AuAl2 (Fm-3m), Ar migration by the interstitial mechanism, on the way Ar takes a site of Al and pushes that atom out
functional: r²SCAN
remark: not checked against measurements
migration barrier for diffusion in three dimensions (without zero-point energy): 0.40 eV
migration barrier for diffusion in three dimensions (with zero-point energy): 0.38 eV

TiSi (Pnma, No. 62), S_i migration
functional: r²SCAN+rVV10 on rescaled r²SCAN geometries
remark: not checked against measurements
migration barrier for diffusion in three dimensions (without zero-point energy): 2.28 eV
migration barrier for diffusion in three dimensions (with zero-point energy from r2SCAN): 2.27 eV

Nb4N3 (I4/mmm, No. 139), H_i migration
functional: PBEsol on rescaled r²SCAN geometries
remark: not checked against measurements; a lower path may have been missed
migration barrier for diffusion in three dimensions (without zero-point energy): 3.55 eV
migration barrier for diffusion in three dimensions (with zero-point energy from r2SCAN): 3.67 eV

TiAl (P4/mmm, No. 123), Br_i migration
functional: PBEsol on rescaled r²SCAN geometries
remark: not checked against measurements; run without spin, though r2SCAN would give the crystal moments
migration barrier for diffusion in three dimensions (without zero-point energy): 1.76 eV
migration barrier for diffusion in three dimensions (with zero-point energy from r2SCAN): 1.75 eV

RhAl (Pm-3m), I migration by the interstitial mechanism
functional: PBEsol on rescaled r²SCAN geometries
remark: not checked against measurements; the small cell strains the interstitial, raising its energy; the small cell strains the saddle, raising its energy
migration barrier for diffusion in three dimensions (without zero-point energy): 0.73 eV
migration barrier for diffusion in three dimensions (with zero-point energy from r2SCAN): 0.72 eV